First-principles data

Calculations on BaSr₅O₆ (space group C2/m) with hybrid DFT (HSE06) yield a calculated band-gap energy of 4.44 eV.

With DFT (r2SCAN), we obtain for a LaZrPt(001) slab (space group P4/nmm) (remark: on (001), S next to La and Pt, H to La, Pt and Zr) a dissociative chemisorption energy of H₂S with fragments on neighbouring sites at the r²SCAN level of -4.13 eV.

With DFT (r2SCAN), we obtain for Th₃B₂N₃ (space group Cmmm) a total magnetic moment per atom of 0.00 Bohr magnetons per atom.

Calculations on CaB₆ (calcium boride) (space group Pm3̄m) (partner: Ag(111), face: (1 1 1)) with DFT (r2SCAN) yield a r²SCAN adhesion energy per unit area on silver (111) of 1.61 J/m2, a Wad/W_coh with Ag(111) (r2SCAN) of 0.89 and a r2SCAN interface energy with Ag(111) of 1.38 J/m2.

Calculations on LiGe₂₆Te₂₇ (space group Fm3̄m) with HSEsol yield a calculated band-gap energy of 0.00 eV.

Calculations on ScNi₃Ge₂ (space group C2/m) with DFT (r2SCAN) yield a mean atomic volume of 13.9 Å3/atom.

Calculations on CuGeAsTe (space group R3m) with r2SCANh yield a volumetric mass density of 5.78 g/cc and a formation energy with respect to competing phases of 56 meV/atom.

With DFT (r2SCAN), we obtain for an AgVOF₄(110) slab (space group P2₁/c) a surface formation energy of 0.22 J/m2.

Calculations on ThFe₃Al₂ (space group Cmmm) with DFT (r2SCAN) yield a highest magnetic moment on any atom of 2.63 Bohr magnetons, a saturation magnetisation μ_0M_s of 0.84 T, an absolute DOS spin polarization at EF of 25 % and an energetic preference for ferromagnetism over the lowest-lying alternative ordering of 47 meV per magnetic atom.

Calculations on Nd₂Te (space group I4/mmm) with r2SCAN+rVV10 (remark: 4f moments left out) yield a total magnetic moment per atom of 0.00 Bohr magnetons per atom.

With DFT (r2SCAN), we obtain for Y₂Ge₂O₇ (yttrium digermanate) (space group P1̄) a total magnetic moment per atom of 0.00 Bohr magnetons per atom.

Calculations on Ag₂CuAsS₄ (space group I4̄) with DFT (r2SCAN) yield a volumetric mass density of 4.77 g/cc, a formation energy with respect to competing phases of 13 meV/atom and an E_coh of 3.23 eV/atom.

With DFT (r2SCAN), we obtain for Mo₆Fe₃NiN₂ (space group P2₁) a formation energy of -0.17 eV/atom.

Calculations on MgBe2N2 (space group P-3m1) with DFT (r2SCAN) yield a ΔE for the lowest-energy site swap of two unlike atoms of 3.57 eV.

With DFT (r2SCAN), we obtain for Nb₅GaSn₂ (space group I4/mcm) (remark: −2.05 eV and −2.34 eV on other faces) a fluorine adsorption energy calculated with the r²SCAN functional of -2.459 eV.

Calculations on CuGa₁₅Bi₈P₈ (space group C2) with r2SCAN+rVV10 yield a K0 of 63 GPa.

Calculations on BaSc₂O₄ (space group C2/c) with DFT (r2SCAN) yield a volumetric mass density of 4.94 g/cc, a formation energy with respect to competing phases of -1 meV/atom and an E_coh of 6.67 eV/atom.

With DFT (r2SCAN), we obtain for Hf4Ru12C3 (space group P4/mmm) (remark: the magnetic order is undecided) a total magnetic moment per atom of 0.00 Bohr magnetons per atom.

With the study of a defect (r2SCAN, against HSE06's band edges, with one trapped carrier's self-interaction removed), we obtain for Ga on Sn's site in Sn7GeO16 (space group Immm) a mid-gap defect formation energy in the most favourable chemical-potential limit of 1.38 eV.

Calculations on Ni₃SiH (space group Pm3̄m) with DFT (r2SCAN) yield a total magnetic moment per atom of 0.00 Bohr magnetons per atom.

Calculations on Tl₄Bi (space group R3̄m) with DFT (r2SCAN) yield a formation energy of 0.02 eV/atom.

With BEEF-vdW, on RPBE's structures, we obtain for the (100) surface of Pt5Ge2 (space group C2/c) an O adsorption energy (BEEF-vdW) of 1.23 eV, an adsorption energy ΔE_ads of CO calculated with the BEEF-vdW functional of -1.00 eV and a ΔE_O* − ΔE_CO* (BEEF-vdW) of 2.23 eV.

Calculations on CsZn₂(BO₃)Cl₂ (space group R32) with hybrid DFT (HSE06) yield a total magnetic moment per atom of 0.00 Bohr magnetons per atom.

Calculations on Gd₃AlTa₁₂O₃₆ (space group Cm) with DFT (r2SCAN) yield an elastic shear modulus of 82 GPa and a modulus of elasticity in tension of 203 GPa.

Calculations on LiMg₆GaO₈ (space group P4/mmm) with hybrid DFT (HSE06) yield a calculated band-gap energy of 4.46 eV.

Calculations on LaTaON₂ (lanthanum tantalum oxynitride) (space group Fmmm) with HSE06 with spin-orbit coupling where it matters, at 300 K yield an electron density-of-states effective mass (HSE06) of 1.08 m_0.

Calculations on Th₂Fe₃B₆ (space group Cmmm) with DFT (r2SCAN) yield an elastic shear modulus of 134 GPa and a modulus of elasticity in tension of 320 GPa.

With r2SCAN+rVV10, we obtain for MoIn7Ga8Sb16 (space group I-42m) an elastic shear modulus of 21 GPa and a modulus of elasticity in tension of 55 GPa.

With hybrid DFT (HSE06), we obtain for cubic lead(II) titanate (remark: with spin-orbit coupling) a formation energy with respect to competing phases of 58 meV/atom.

Calculations on Tl₂HgSiSe₄ (space group I4̄2m) with r2SCAN+rVV10 yield a mean atomic volume of 26.9 Å3/atom.

With r2SCANh, we obtain for Zn₁₆AsSe₁₅ (space group Cm) a highest magnetic moment on any atom of 0.23 Bohr magnetons and a saturation magnetisation μ_0M_s of 0.02 T.

With hybrid DFT (HSE06), we obtain for DyCuBi₂ (space group P4/nmm) (remark: 4f levels left out) a calculated band-gap energy of 0.00 eV.